Calculated properties

A neutral N interstitial (Nᵢ) in Ag₁₄GaGe (space group Amm2) (supercell of 32 atoms) was studied in WC, where its density of states within about 0.4 eV of the Fermi level equals 0.274 states/eV per atom.

Within r²SCAN, a Pd atom occupying a Sn lattice site (Pd(Sn)) in NiAs-type SnCu (25% Pd doping) is found to have a density of states within about 0.4 eV of the Fermi level of 0.425 states/eV per atom.

An Al atom occupying a Co lattice site (Al(Co)) in Nb₂CoSi₂ (space group C2/m) (1/6 substitution) was studied in r²SCAN, where its density of states within about 0.4 eV of the Fermi level equals 0.476 states/eV per atom.

A neutral Pd vacancy (V(Pd)) in Ba₃Pd₄Au₄ (space group I4̄2m) (supercell of 33 atoms) was studied in HSE (remark: doubtful: the average over energy may be far from the value at the Fermi level itself, and can even change the other way), where its density of states within about 0.4 eV of the Fermi level equals 0.147 states/eV per atom.